DFT results

* rhombohedral SnGe2Sb [No. 166]: r2SCAN+rVV10 net magnetization 0.00 μ_B/atom
* trigonal Co2B2O3Se3 [No. 165]: r2SCAN+rVV10 site magnetic moment (max.) 1.89 μ_B, saturation magnetization 0.00 T, abs((N_↑ − N_↓)/(N_↑ + N_↓)) at EF 0.00 %, FM stabilisation energy against the most favourable competing order -74 meV per magnetic atom
* orthorhombic ZrNi2O5 [No. 63]: r2SCAN+U E_form -1.88 eV/atom
* half-Heusler FeTiSb, j: 0.4, double counting: fixed, bands: r2scan, kelvin: 600: r2SCAN+DMFT at 600 K with J = 0.4 eV and a fixed double counting magnetic-ion PDOS normalized to the total DOS at the poorer DMFT gap edge (0 when the gap is absent or determined by a wide band) 0.00 %